1. zinc-blende GeSi, interstitial N, ordered structure, -1 charge state, electron-phonon scattering neglected: HSE06 (partly with r2SCAN force constants) + T-matrix and Boltzmann transport (remark: the same calculation in r2SCAN missed its lab check on dopants that give free carriers; from a small supercell, whose images affect the defect strongly; the real, disordered material conducts heat much less well) lattice contribution to the thermal conductivity at 300 K with 1 × 10¹⁷ defects per cm³ 132 W/mK, phonon heat conductivity for 1 × 10¹⁸ defects per cubic centimetre at 300 K 128 W/mK, phonon thermal conductivity at 300 K and a defect density of 1 × 10¹⁹ cm⁻³ 102 W/mK, lattice contribution to the thermal conductivity at 300 K with 1 × 10²⁰ defects per cm³ 50.2 W/mK, 300 K lattice thermal conductivity at a defect density of 1E21 cm-3 18.0 W/mK